Simulation summary

Formula, Symmetry, Case, Theory, Remark, Result
orthorhombic HfZrTiN3, "Imm2, #44", -, PBE, doubtful: it includes the strain energy of another functional's geometry, formation energy from the elements -1.75 eV atom⁻¹
WTiO4, Cm, -, r2SCAN, -, lattice parameter along the a axis 12.73 angstrom; b 3.814 angstrom; c-axis length 6.564 angstrom; ρ_calc 6.591 g/cm³; mean nearest-neighbour (NN) spacing 1.887 angstrom; lattice angle β of the conventional cell 110.8 deg
orthorhombic MgSiN2, -, -, r2SCAN, doubtful: it includes the strain energy of another functional's geometry, formation energy from the elements -1.33 eV atom⁻¹
rhombohedral InGaSe2, "R3m, #160", "2D form, 1 layer", PBE+D3(BJ), -, CBM effective mass 0.16 mₑ
orthorhombic SnSiO4, "C222_1, #20", -, PBE, -, lattice parameter along the a axis 7.442 angstrom; b 7.450 angstrom; c-axis length 7.577 angstrom
ZrTiTe2Se2, -, 2D form, HSE03, doubtful: it includes the strain energy of another functional's geometry, alloy formation energy referenced to the corresponding ZrTiSe4 and ZrTiTe4 sheets 10.41 meV per atom
trigonal CuInSSe, "P3m1, #156", -, PBE, -, average DOS within approximately ±0.4 eV of the Fermi level 0.202 states/eV per atom
SnPtSSe3, -, 2D form, TPSS, doubtful, E_vac − E_VBM 5.66 eV
hexagonal Ba3CaRu2O9, "P6_3/mmc, #194", "neutral V_Ba center (site 1 of 2), 30-atom cell, from the pure elements", AM05, doubtful: it includes the strain energy of another functional's geometry, defect formation enthalpy ΔHf 7.14 eV
Mg5S3Se2, R3m, "(11-20) surface, 6.2 Å film", PBE+D3(BJ), -, electron affinity (EA) 2.93 eV
trigonal NbWS3Se, "P3m1, #156", "neutral W_Se center, 24-atom cell, from the pure elements", rev-vdW-DF2, -, defect formation enthalpy ΔHf 4.55 eV
monoclinic HfO2, P21/c, "(001) surface, 10.5 Å film", PBEsol, doubtful: it includes the strain energy of another functional's geometry, surface energy σ 1.63 J/m^2
GeFe2O4, I41/amd, "Al substituting for Ge, 1 in 4", PBEsol, -, lattice parameter along the a axis 5.883 angstrom; c-axis length 8.321 angstrom; average bond length at the dopant site (4 nearest neighbors) 1.784 angstrom; per-atom volume change ΔV/V0 -0.798 %
trigonal YScAlN3, "P3m1, #156", "neutral V_N center (next to 3 Sc and 3 Y), 24-atom cell", PBE, -, calculated widest DOS gap near the Fermi level EF 0.361 eV; calculated occupied-unoccupied gap 0.000 eV
monoclinic HfTa2NbC4, "C2/m, #12", "neutral V_Ta center, 32-atom cell, from the pure elements", r2SCAN, -, defect formation enthalpy ΔHf 4.86 eV
MgCu2-type SrAl2, -, "neutral Sr_Al center, 48-atom cell, Sr-rich", MACE-MPA-0 (machine-learned potential), -, defect formation enthalpy ΔHf 1.31 eV
hexagonal CoCu(11-20) slab, "P-6m2, #187", 7.4 Å film, PET-OMat-S (machine-learned potential), -, surface energy σ 1.96 J/m^2
HfNb2WO8, Pmmm, -, PBE, -, average DOS within approximately ±0.4 eV of the Fermi level 0.477 states/eV per atom
WSeTe, -, 2D form, PBEsol, doubtful, E_vac − E_VBM 5.34 eV
orthorhombic NbW3C4(100) slab, "Imm2, #44", 7.4 Å film, PET-OMat-S (machine-learned potential), -, surface energy σ 3.34 J/m^2
orthorhombic MgCd2Te3, "Imm2, #44", "Zn_Mg center, 1 in 5", PBEsol, -, lattice parameter along the a axis 4.568 angstrom; b 13.68 angstrom; c-axis length 6.435 angstrom; average bond length at the dopant site (4 nearest neighbors) 2.649 angstrom; per-atom volume change ΔV/V0 -1.198 %
orthorhombic In2GaAs3(100) slab, "Imm2, #44", 8.5 Å film, PBE, -, electron affinity (EA) 4.05 eV
monoclinic ReMoS2Se2, "C2/m, #12", -, PBEsol, doubtful: it includes the strain energy of another functional's geometry, formation energy from the elements -0.55 eV atom⁻¹
trigonal In3NAsSb(11-20) slab, "P3m1, #156", 4.2 Å film, PBE, -, mean nearest-neighbour (NN) spacing 2.408 angstrom; separation of the film's two opposite outermost atomic planes 3.257 angstrom; smallest interatomic separation 2.108 angstrom
cubic MgCo2S4, "Fd-3m, #227", -, PBEsol, -, volume 16.1 Å^3/atom
orthorhombic Ta2GeSi3(010) slab, "Amm2, #38", 7.0 Å film, PBEsol, -, work function φ 4.23 eV
monoclinic TiSiC2, "Cm, #8", "As_C center (site 3 of 10), 1 in 20", r2SCAN+D3(BJ), doubtful: it includes the strain energy of another functional's geometry, ΔE_sub 2.50 eV
cubic Cs4I3Br, "Im-3m, #229", -, MS2, -, formation energy from the elements -1.79 eV atom⁻¹
orthorhombic TiO2(010) slab, "Pnma, #62", 7.5 Å film, PBEsol, -, mean nearest-neighbour (NN) spacing 1.810 angstrom; separation of the film's two opposite outermost atomic planes 6.015 angstrom; smallest interatomic separation 1.805 angstrom
Ti2TaNiPd2Ge3, Amm2, -, PET-OMat-S (machine-learned potential), -, formation energy from the elements -0.56 eV atom⁻¹
trigonal MoSeTe, "P-3m1, #164", "2D form, 1 layer", PBE+D3(BJ), -, cleaving energy 0.59 J/m^2
monoclinic InAlPAs(010) slab, "Cc, #9", 12.2 Å film, HSE06@PBE, -, calculated Eg (direct) 2.223 eV